DFT results

Cu2GeTe3 (P1)
functional: r2SCAN+rVV10
plasma energy: 1.17 eV
Fermi velocity vF (rms): 2.68 ×10⁵ m/s
product of resistivity and mean free path: 102 ×10⁻¹⁶ Ω m²
plasma frequency along the direction where it is lowest: 1.04 eV
plasma frequency along the direction where it is highest: 1.27 eV
resistivity × MFP along the best axis: 88.2 ×10⁻¹⁶ Ω m²

BaIrZn2Ga (P4/mmm)
functional: DFT (r2SCAN)
plasma energy: 3.04 eV
Fermi velocity vF (rms): 5.51 ×10⁵ m/s
product of resistivity and mean free path: 33.4 ×10⁻¹⁶ Ω m²
plasma frequency along the direction where it is lowest: 2.97 eV
plasma frequency along the direction where it is highest: 3.18 eV
resistivity × MFP along the best axis: 30.8 ×10⁻¹⁶ Ω m²

Ti2Ni3CuAl2 (P3m1)
functional: DFT (r2SCAN)
plasma energy: 3.04 eV
Fermi velocity vF (rms): 3.60 ×10⁵ m/s
product of resistivity and mean free path: 20.0 ×10⁻¹⁶ Ω m²
plasma frequency along the direction where it is lowest: 1.74 eV
plasma frequency along the direction where it is highest: 3.51 eV
resistivity × MFP along the best axis: 15.2 ×10⁻¹⁶ Ω m²

La6AsSe2S3 (C2/m)
functional: r2SCAN+rVV10
plasma energy: 3.67 eV
Fermi velocity vF (rms): 5.47 ×10⁵ m/s
product of resistivity and mean free path: 21.1 ×10⁻¹⁶ Ω m²
plasma frequency along the direction where it is lowest: 3.19 eV
plasma frequency along the direction where it is highest: 3.90 eV
resistivity × MFP along the best axis: 19.0 ×10⁻¹⁶ Ω m²

Pd2Au7 (P-31m)
functional: DFT (r2SCAN)
plasma energy: 7.17 eV
Fermi velocity vF (rms): 10.5 ×10⁵ m/s
product of resistivity and mean free path: 10.3 ×10⁻¹⁶ Ω m²
plasma frequency along the direction where it is lowest: 7.10 eV
plasma frequency along the direction where it is highest: 7.21 eV
resistivity × MFP along the best axis: 10.1 ×10⁻¹⁶ Ω m²

La3Ni2In3 (P-62m)
functional: DFT (r2SCAN)
plasma energy: 3.29 eV
Fermi velocity vF (rms): 3.74 ×10⁵ m/s
product of resistivity and mean free path: 18.3 ×10⁻¹⁶ Ω m²
plasma frequency along the direction where it is lowest: 2.79 eV
plasma frequency along the direction where it is highest: 4.11 eV
resistivity × MFP along the best axis: 11.3 ×10⁻¹⁶ Ω m²

YScPd4Zn2 (R-3m)
functional: DFT (r2SCAN)
plasma energy: 5.73 eV
Fermi velocity vF (rms): 6.57 ×10⁵ m/s
product of resistivity and mean free path: 10.1 ×10⁻¹⁶ Ω m²
plasma frequency along the direction where it is lowest: 4.53 eV
plasma frequency along the direction where it is highest: 6.24 eV
resistivity × MFP along the best axis: 8.66 ×10⁻¹⁶ Ω m²

La3BiNSe (P21/m)
functional: r2SCAN+rVV10
plasma energy: 2.03 eV
Fermi velocity vF (rms): 3.12 ×10⁵ m/s
product of resistivity and mean free path: 39.7 ×10⁻¹⁶ Ω m²
plasma frequency along the direction where it is lowest: 1.72 eV
plasma frequency along the direction where it is highest: 2.33 eV
resistivity × MFP along the best axis: 31.9 ×10⁻¹⁶ Ω m²

La3Sb2As (Immm)
functional: r2SCAN+rVV10
plasma energy: 0.88 eV
Fermi velocity vF (rms): 3.80 ×10⁵ m/s
product of resistivity and mean free path: 255 ×10⁻¹⁶ Ω m²
plasma frequency along the direction where it is lowest: 0.84 eV
plasma frequency along the direction where it is highest: 0.90 eV
resistivity × MFP along the best axis: 246 ×10⁻¹⁶ Ω m²

AuRh2Te4 (C2/m)
functional: DFT (r2SCAN)
plasma energy: 3.03 eV
Fermi velocity vF (rms): 4.84 ×10⁵ m/s
product of resistivity and mean free path: 30.5 ×10⁻¹⁶ Ω m²
plasma frequency along the direction where it is lowest: 2.11 eV
plasma frequency along the direction where it is highest: 3.54 eV
resistivity × MFP along the best axis: 24.4 ×10⁻¹⁶ Ω m²

La6InGa5 (Immm)
functional: DFT (r2SCAN)
plasma energy: 3.19 eV
Fermi velocity vF (rms): 5.03 ×10⁵ m/s
product of resistivity and mean free path: 28.7 ×10⁻¹⁶ Ω m²
plasma frequency along the direction where it is lowest: 3.11 eV
plasma frequency along the direction where it is highest: 3.28 eV
resistivity × MFP along the best axis: 28.6 ×10⁻¹⁶ Ω m²

CoAlIrO6 (P-31c)
functional: r2SCAN+U
plasma energy: 0.77 eV
Fermi velocity vF (rms): 1.40 ×10⁵ m/s
product of resistivity and mean free path: 122 ×10⁻¹⁶ Ω m²
plasma frequency along the direction where it is lowest: 0.68 eV
plasma frequency along the direction where it is highest: 0.80 eV
resistivity × MFP along the best axis: 115 ×10⁻¹⁶ Ω m²